{"compound": "Y5MoWS12", "space_group": "C2", "method": "r²SCAN", "formation enthalpy [eV per atom]": -1.77}